Computed values

* Rh thermal ALD on Rh(111) with Rh(CH2CHCH2)3 as the precursor and H2 as the co-reactant, doses: 10 Pa for 2 s then 100 Pa for 10 s, with 5 s purges: a mean-field microkinetic model on optB88-vdW//rev-vdW-DF2 (worse than guessing on published processes) (remark: this model missed its lab check; the model has no sink for the precursor's carbon, so any that stays limits growth; self-limited growth) net Rh growth per cycle (100 °C) 0.64 atoms/nm², net Rh growth per cycle (200 °C) 1.3 atoms/nm², net Rh growth per cycle (300 °C) 1.3 atoms/nm², net Rh growth per cycle (400 °C) 1.3 atoms/nm²
* thermal ALD of RhSi on Si-terminated MnP-type RhSi(011) (axes b < a < c) from Rh(acac)(CO)2, then SiH4, then H2, doses: 10 Pa for 2 s then 100 Pa for 10 s then 100 Pa for 10 s, with 5 s purges, acac: acetylacetonate: a mean-field microkinetic model on rev-vdW-DF2 (worse than guessing on published processes) (remark: this model missed its lab check; growth from the precursor alone may be false; the precursor already loosens a ligand as it lands; the model has no sink for the precursor's carbon, so any that stays limits growth; no growth of RhSi, with solid SiO2 favoured; that may be false, as this functional puts deposition too far uphill; not yet steady) net Rh growth per cycle (100 °C) 0.0077 atoms/nm², net Si growth per cycle (100 °C) 0.010 atoms/nm²